DFT results

DFT-r2SCAN gives Cd2Zn2TeSe3 (R3m) (remark: doubtful: it includes the strain energy of another functional's geometry) an E_f of -0.65 eV atom⁻¹. DFT-PBEsol gives HfTa3O8 (Pmmm) an E_f of -2.82 eV atom⁻¹. rev-vdW-DF2 gives AgPt3Au2 (C2) (remark: doubtful: it includes the strain energy of another functional's geometry) an E_f of 0.03 eV atom⁻¹. optB86b-vdW predicts that α-MoGe2 (remark: doubtful: it includes the strain energy of another functional's geometry) has an E_f of -0.18 eV atom⁻¹.